Simulation summary

According to r2SCAN+rVV10, monoclinic ordered Sb₂Te₁.₅Se₁.₅ (Cm, #8) has a density of 6.09 g/cm³, an energy above competing phases of 5 meV/atom and a cohesive energy of 2.87 eV/atom.
According to r2SCAN+rVV10, the monoclinic Mg₃TeSe₂ (010) surface (Cc, #9) has a surface energy of 0.54 J/m2.